DFT results

HSE06 gives Hg1 S2 Te3 Zn4 (Cm, #8) (biaxial ε<sub>∥</sub> = -0.75%, (001) plane) a longest Te–neighbour distance in the first coordination sphere of 2.807 angstrom and a strain perpendicular to the (001) plane of 0.727 %.

HSE06 gives Ag2 Cd1 Se3 Si1 Te1 (Cm, #8) (pressure: 0.5 GPa) a longest Te–neighbour distance in the first coordination sphere of 2.822 angstrom and a ΔV/V of -1.029 %.

r2SCAN+D3(BJ) gives Te5 Zr1 (Cmcm, #63) (biaxial ε<sub>∥</sub> = -2%, (001) plane) a longest Te–neighbour distance in the first coordination sphere of 3.596 angstrom and a strain perpendicular to the (001) plane of 0.973 %.

r2SCAN predicts that PdTe5 (C2/m) (+2% biaxial strain in the (001) plane) has a longest Te–neighbour distance in the first coordination sphere of 3.711 angstrom and a strain perpendicular to the (001) plane of -1.640 %.

HSE06 predicts that Mg2CdS2Te (Cmc21) (+1.5% biaxial strain in the (001) plane) has a longest Te–neighbour distance in the first coordination sphere of 2.847 angstrom and a strain perpendicular to the (001) plane of -1.301 %.

r2SCAN+rVV10 predicts that PtTaNbTe6 (Cm) (-1.5% biaxial strain in the (001) plane) has a longest Te–neighbour distance in the first coordination sphere of 2.956 angstrom and a strain perpendicular to the (001) plane of 0.600 %.

r2SCAN predicts that Ge6Se5Te (C2/m) (at 0.5 GPa) has a longest Te–neighbour distance in the first coordination sphere of 2.943 angstrom and a ΔV/V of -1.286 %.

HSE06 gives Be2 Cd4 Hg1 Mg1 Te8 (Imm2, #44) a longest Te–neighbour distance in the first coordination sphere of 2.861 angstrom.

r2SCAN+D3(BJ) predicts that C<sub>5</sub>H<sub>10</sub>N<sub>2</sub>Te<sub>2</sub> (C2/c, #15) (pressure: 4 GPa) has a longest Te–neighbour distance in the first coordination sphere of 2.226 angstrom and a ΔV/V of -16.56 %.

HSE06 predicts that Ag1 Mn1 Te2 Tl1 (F222, #22) (pressure: 1.5 GPa) has a longest Te–neighbour distance in the first coordination sphere of 2.810 angstrom and a ΔV/V of -4.921 %.

HSE06 gives MgPb3TeS2Se (P1) (at 0.5 GPa) a longest Te–neighbour distance in the first coordination sphere of 3.335 angstrom and a ΔV/V of -1.805 %.

r2SCAN+D3(BJ) gives Pt3 Se7 Te1 Ti1 (Cm, #8) (biaxial ε<sub>∥</sub> = +0.8%, (001) plane) a longest Te–neighbour distance in the first coordination sphere of 2.886 angstrom and a strain perpendicular to the (001) plane of -0.453 %.